the polar Pca2₁ phase of ZrO2 with 6.25 cat.% La and compensating vacancies on 1.56% of O sites ((111) layer strained biaxially by +2%, random alloy modelled by a single Zr30La2O63 SQS, no domain walls, long axis as 1 and polarization direction as 3, fluorite taken as the nonpolar reference) was studied in r²SCAN+rVV10, where its clamped-ion piezoelectric constant e33 equals 0.58 C/m², its internal-strain part of the piezoelectric constant e33 equals -2.32 C/m² and its clamped-ion elastic constant C33 equals 394 GPa. Within r²SCAN+rVV10, wurtzite Al0.75Sc0.25N with Zn on 8.33% of the cation sites and Ti on 8.33% of the cation sites (stress-free, one quasi-random Al28Sc12Ti4Zn4N48 cell, single domain) is found to have a clamped-ion piezoelectric constant e33 of -0.62 C/m², an internal-strain part of the piezoelectric constant e33 of 3.02 C/m² and a clamped-ion elastic constant C33 of 367 GPa. polar Pca2₁ HfO2 with cation-site fractions of 6.25% Gd and 6.25% Nb (mechanically free, single Hf28Gd2Nb2O64 SQS, monodomain, long axis as 1, polarization as 3, sign of P taken from the fluorite reference) was studied in r²SCAN+rVV10, where its clamped-ion piezoelectric constant e33 equals 0.63 C/m², its internal-strain part of the piezoelectric constant e33 equals -2.14 C/m² and its clamped-ion elastic constant C33 equals 446 GPa. w-GaN:In with In at 8.33% of cation sites (single-domain (0001) epitaxial film, +3% biaxial strain, alloy modeled by one Ga44In4N48 SQS) was studied in r²SCAN+rVV10, where its clamped-ion piezoelectric constant e33 equals -0.75 C/m², its internal-strain part of the piezoelectric constant e33 equals 1.97 C/m² and its clamped-ion elastic constant C33 equals 404 GPa. the polar Pca2₁ phase of ZrO2 with 6.25 cat.% Ce ((111) layer strained biaxially by 0%, random alloy modelled by a single Zr30Ce2O64 SQS, no domain walls, long axis as 1 and polarization direction as 3, fluorite taken as the nonpolar reference) was studied in r²SCAN+rVV10, where its clamped-ion piezoelectric constant e33 equals 0.66 C/m², its internal-strain part of the piezoelectric constant e33 equals -2.38 C/m² and its clamped-ion elastic constant C33 equals 416 GPa. the polar Pca2₁ phase of HfO2 with 6.25 cat.% Si ((111) layer strained biaxially by -1%, random alloy modelled by a single Hf30Si2O64 SQS, no domain walls, long axis as 1 and polarization direction as 3, fluorite taken as the nonpolar reference) was studied in r²SCAN+rVV10, where its clamped-ion piezoelectric constant e33 equals 0.52 C/m², its internal-strain part of the piezoelectric constant e33 equals -2.20 C/m² and its clamped-ion elastic constant C33 equals 485 GPa. Within r²SCAN+rVV10, wurtzite AlN with Lu on 8.33% of the cation sites ((0001) film at -1% biaxial strain, one quasi-random Al44Lu4N48 cell, single domain) is found to have a clamped-ion piezoelectric constant e33 of -0.51 C/m², an internal-strain part of the piezoelectric constant e33 of 2.00 C/m² and a clamped-ion elastic constant C33 of 460 GPa. polar orthorhombic (Pca21) Hf0.5Zr0.5O2 with Y on 12.5% of the cation sites, Ce on 6.25% of the cation sites and compensating vacancies on 3.12% of the O sites (stress-free, one quasi-random Hf13Zr13Y4Ce2O62 cell, single domain, axis 1 the long one and 3 along the polarization as counted from fluorite) was studied in r²SCAN+rVV10 (remark: the polar phase is strongly distorted; a more distorted form of the stress-free polar phase is lower; functionals disagree widely), where its clamped-ion piezoelectric constant e33 equals 0.41 C/m² and its internal-strain part of the piezoelectric constant e33 equals -0.99 C/m². w-Ga0.75Sc0.25N:La with La at 2.08% of cation sites (unstressed single-domain crystal, disorder represented by a single Ga35Sc12LaN48 quasirandom cell) was studied in r²SCAN+rVV10, where its clamped-ion piezoelectric constant e33 equals -0.89 C/m², its internal-strain part of the piezoelectric constant e33 equals 2.47 C/m² and its clamped-ion elastic constant C33 equals 374 GPa. Al0.75Sc0.25N:P (wurtzite, 4.17% of anion sites substituted) (unstressed single-domain crystal, disorder represented by a single Al36Sc12P2N46 quasirandom cell) was studied in r²SCAN+rVV10, where its clamped-ion piezoelectric constant e33 equals -0.49 C/m², its internal-strain part of the piezoelectric constant e33 equals 2.51 C/m² and its clamped-ion elastic constant C33 equals 387 GPa. Within r²SCAN+rVV10, wurtzite GaN with Sc on 50% of the cation sites, with the dopants filling whole columns along c (stress-free, Ga24Sc24N48 cell, single domain) is found to have a clamped-ion piezoelectric constant e33 of -0.78 C/m², an internal-strain part of the piezoelectric constant e33 of 3.14 C/m² and a clamped-ion elastic constant C33 of 315 GPa. Within r²SCAN+rVV10, wurtzite AlN alloyed with Mg and Sn at 12.5% and 12.5% of the cation sites, respectively (unstressed single-domain crystal, disorder represented by a single Al36Mg6Sn6N48 quasirandom cell) is found to have a clamped-ion piezoelectric constant e33 of -0.41 C/m², an internal-strain part of the piezoelectric constant e33 of 2.04 C/m² and a clamped-ion elastic constant C33 of 429 GPa. Within r²SCAN+rVV10, w-AlN:La with La at 8.33% of cation sites (single-domain (0001) epitaxial film, -1% biaxial strain, alloy modeled by one Al44La4N48 SQS) is found to have a clamped-ion piezoelectric constant e33 of -0.59 C/m², an internal-strain part of the piezoelectric constant e33 of 1.91 C/m² and a clamped-ion elastic constant C33 of 446 GPa. Within r²SCAN+rVV10, wurtzite AlN alloyed with Zn and Hf at 25% and 25% of the cation sites, respectively (unstressed single-domain crystal, disorder represented by a single Al24Zn12Hf12N48 quasirandom cell) is found to have a clamped-ion piezoelectric constant e33 of -0.62 C/m², an internal-strain part of the piezoelectric constant e33 of 3.55 C/m² and a clamped-ion elastic constant C33 of 391 GPa. wurtzite AlN alloyed with Zn and Mo at 12.5% and 4.17% of the cation sites, respectively (unstressed single-domain crystal, disorder represented by a single Al40Zn6Mo2N48 quasirandom cell) was studied in r²SCAN+rVV10 (remark: the gap is narrow, which makes responses unsure), where its clamped-ion piezoelectric constant e33 equals -0.53 C/m², its internal-strain part of the piezoelectric constant e33 equals 2.11 C/m² and its clamped-ion elastic constant C33 equals 449 GPa. polar orthorhombic (Pca21) ZrO2 with Y on 12.5% of the cation sites and compensating vacancies on 3.12% of the O sites, with the dopants filling adjacent cation planes in turn, normal to the polar phase's a axis (stress-free, Zr28Y4O62 cell, single domain, axis 1 the long one and 3 along the polarization as counted from fluorite) was studied in r²SCAN+rVV10 (remark: the polar phase is strongly distorted), where its clamped-ion piezoelectric constant e33 equals 0.44 C/m², its internal-strain part of the piezoelectric constant e33 equals -1.16 C/m² and its clamped-ion elastic constant C33 equals 423 GPa.